Computed values

r2SCAN run on monoclinic Ga2O3, lanthanum replacing gallium, octahedral Ga site, neutral charge state finished: on-site force constant of La along the softest direction = 13.8 eV/Å², La self-force constant in the principal direction of intermediate stiffness = 18.4 eV/Å², on-site IFC of La (stiffest axis) = 23.2 eV/Å²
r2SCAN run on amorphous In2O3, In atom (bonded to 5 O; 3.85 Å from the defect) at an O vacancy (charge 0; the missing O was bonded to 3 In; nearest metals In at 1.5 Å, In at 2.0 Å, In at 2.3 Å, In at 3.4 Å and In at 3.6 Å) (remark: not checked against measurements; a learned potential made the glass; it may ionize in a larger cell; with the core hole its sign may differ) finished: In 1s BE shift (initial state only) vs. mean In BE of the defect-free film = 0.06 eV, initial-state chemical shift of the In 1s XPS binding energy from the same atom's defect-free value = 0.05 eV
detailed balance with unit sticking on r2SCAN+rVV10//rev-vdW-DF2 run on SiH3I adsorbed on the Si-terminated CoSi2(111) surface (remark: the same calculation in rev-vdW-DF2 missed its lab check on binding energies) finished: log10 k_des (s⁻¹) at 200 °C = 11.9, log10 k_des (s⁻¹) at 300 °C = 12.4, log10 k_des (s⁻¹) at 400 °C = 12.7
r2SCAN+rVV10//rev-vdW-DF2 run on reaction Ir(CH2CHCHCH2)(Cp)* + O* → Ir(cyclo[CCHCHCHCH])(CH2CHCHCH2)* + OH* on Ir(111) (remark: this method puts whole depositions too far uphill) finished: reaction energy relative to isolated adsorbed species, without coadsorbate interactions = -3.28 eV
PBE0-D3(BJ)//ωB97X-D3(BJ) run on gas-phase dissociative electron attachment e⁻ + SiH3(OMe) → SiH3 + OCH3⁻ (remark: not checked against measurements) finished: thermochemical threshold at 0 K = 3.02 eV
harmonic transition-state theory on rev-vdW-DF2 run on loss of one H atom from adsorbed CH3OH to the Mo(110) surface, leaving CH2OH* and H*, at a fluorine precoverage of 7.1 atoms per nm², 1.12 nm² of surface per periodic cell (remark: this method missed its lab check on clean surfaces' barriers; the barrier may be too high, as the path starts above the reactants' lowest state; the layer rearranges into a higher form than its reference, and a lower one may exist; any barrier to entering the layer is left out) finished: log₁₀ of the reaction probability per gas-surface collision at 300 °C, without blocking by the layer = -4.7
rev-vdW-DF2//r2SCAN+rVV10 run on amorphous SiO2 with 4.1 OH per nm², carrying the product of O-H* + Mo(PhEt)2 → O-Mo(PhEt)(PhEt·H)*, reaction Mo(PhEt)(PhEt·H)* + H2 → MoH(PhEt)* + PhEt·H2, cell footprint 1.45 nm² (remark: not checked against measurements; a lower path may exist; one patch of a glass that a learned potential made; the precursor's own reaction is doubtful; the slab has a lower form) finished: activation energy from the adsorbed state = 0.88 eV, apparent activation energy relative to the separated reactants = 0.81 eV
optB88-vdW//rev-vdW-DF2 run on the reaction SiCl3N(CH3)2* → N(CH3)2* + SiCl3* on Si-terminated Mo5Si3(110) (remark: the same calculation in rev-vdW-DF2 missed its lab check; only an estimate, as no saddle converged; further bonds break past the saddle) finished: E_a from the adsorbed reactant = 0.65 eV, transition-state energy relative to the gas-phase reactant = -0.08 eV